Computed values

- one Sb atom on free-standing monolayer 1H-TaS2 with one Ta vacancy, where it lands: rev-vdW-DF2 (remark: the same calculation in r2SCAN+rVV10 missed its lab check) distance from the sheet's mid-plane 2.59 Å
- 4H-SiC in P63mc, Rh on Si's site, on the hexagonal site of Si, net spin 1 μB at charge 0 and 2 μB at charge -1: HISS (remark: such values missed their lab check) vertical emission energy if radiative (electron capture at charge 0) 0.96 eV, vertical photoionization energy (electron release from charge -1) 1.67 eV, vertical emission energy if radiative (hole capture at charge -1) 2.01 eV, vertical photoionization energy (hole release from charge 0) 2.73 eV
- cubic strontium titanate in Pm-3m, No. 221, boron dopant on an oxygen site, in the growth that favours it most, with chemical potentials relative to the elements of -0.77 eV for B and -4.62 eV for O: r2SCAN with HSE06 band edges (remark: an unsure finite-size correction; not checked against measurements) formation energy with Fermi level at valence band top (charge +5) -13.11 eV, formation energy with Fermi level in mid gap -4.79 eV
- Zn(C2H5)2(ads) → Zn(C2H5)(ads) + C2H5(ads) on F-covered Mo(110), initial F coverage 10.7 atoms nm⁻², 1.12 nm² cell: harmonic transition-state theory on rev-vdW-DF2 (remark: this method missed its lab check on clean surfaces' barriers; the layer has a lower arrangement that the search missed; the layer rearranges into a higher form than its reference, and a lower one may exist; no saddle, as the path falls straight to the products; may be too fast, as any rise to the separated fragments isn't counted) log10 of the reaction probability per collision from the gas (300 °C, if the layer doesn't block it) 0.0
- F at the Σ5 (001) twist grain boundary in fcc Rh, 1.38 solute atoms per nm²: r2SCAN (remark: this method missed its lab check) segregation energy from its most stable site in bulk Rh (negative if bound) (most stable site) -1.37 eV
- gaseous SiI, name: iodosilylidyne radical: ωB97M-V//ωB97X-D3(BJ) change in the cation's energy on relaxing from the neutral's geometry -0.09 eV, change in the anion's energy on relaxing from the neutral's geometry -0.20 eV
- O vacancy holding one H in amorphous Ga-Zn oxide (Ga:Zn = 1:5), mean over sites: HSE06 (relaxed in HSE06) (remark: a learned potential made the glass; not checked against measurements) reaction energy per H of filling the vacancy from H2 gas (negative if favourable) (charge 0 when empty and +1 when filled, Fermi level at the conduction band minimum) -0.21 eV, reaction energy per H of filling the vacancy from H2 gas (negative if favourable) (charge +2 when empty and +1 when filled, Fermi level at the conduction band minimum) -1.13 eV
- gallium nitride, calcium dopant on a gallium site, in its lowest form at each charge: HSE06 (remark: not checked against measurements) transition level above the valence band top at a hydrostatic volume change of -1.5% (0/-1) 0.513 eV, transition level above the valence band top at a hydrostatic volume change of +1.5% (0/-1) 0.517 eV, transition level above the valence band top at -2% biaxial strain in the (001) plane (0/-1) 0.465 eV, transition level above the valence band top at +2% biaxial strain in the (001) plane (0/-1) 0.425 eV, transition level above the valence band top at -1% strain under uniaxial stress along [100] in the most favourable orientation (0/-1) 0.473 eV, transition level above the valence band top at +1% strain under uniaxial stress along [100] in the most favourable orientation (0/-1) 0.491 eV
- Pca2₁ HfO2 with 6.25% Si on the cation sites, (001) film at 0% biaxial strain, one quasi-random Hf30Si2O64 cell, uniform polarization reversal with oxygen crossing the cation planes, through Pbcm: r2SCAN+rVV10 (remark: not checked against measurements) switching barrier 199.0 meV per formula unit, energy of the reversed state relative to the start, with the dopants left in place 0.2 meV per formula unit, spontaneous polarization (half the charge switched along c) 81.2 μC/cm²
- hydroxylated monoclinic HfO2(001) surface with a bridging OH density of 7.6 nm⁻², reaction O-H* + AlMe2Cl → O-AlMeCl* + CH4 (first ligand exchange), 1.06 nm² cell: rev-vdW-DF2//r2SCAN+rVV10 (remark: r2SCAN+rVV10 missed its lab check on barriers) activation barrier (from the adsorbed state) 0.39 eV, transition-state energy (relative to the separated reactants) -1.53 eV, reverse barrier (from the adsorbed products) 2.24 eV
- amorphous form of In2O3, O atom (bonded to 4 In; 3.96 Å from the defect) at an O vacancy (charge +2; the missing O was bonded to 4 In; nearest metals In at 1.9 Å, In at 2.3 Å, In at 2.6 Å, In at 2.8 Å and In at 3.0 Å): LAK on r2SCAN geometries (remark: such values missed their lab check; a learned potential made the glass) quadrupole coupling C_Q of ¹⁷O 1.09 MHz
- free-standing (101) slab of polar orthorhombic (Pca21) ZrO2 with 8 cation layers, polar axis c, at -1.5% biaxial strain, bare, faces named by its polarization as cut: HSE06 on r2SCAN+rVV10 geometries (remark: not checked against measurements; the film left that phase as it relaxed, and what it became depends on the search; the k-mesh can miss a band edge) ionisation energy (polarization's positive face) 6.85 eV, ionisation energy (polarization's negative face) 6.84 eV, electron affinity (polarization's positive face) 1.93 eV, electron affinity (polarization's negative face) 1.92 eV, calculated band gap (counting any surface states) 4.92 eV